Computed values

Si dangling bond (backed by three Si) with added H near the interface of SiO2 on Si0.75Ge0.25(001) strained to Si, 0.8 angstroms inside the Si0.75Ge0.25 from interface 2 / r2SCAN (remark: one site in one model; shallow levels aren't counted; a lower structure may be missing) / stable charge state across the Si0.75Ge0.25 band gap 0.00 e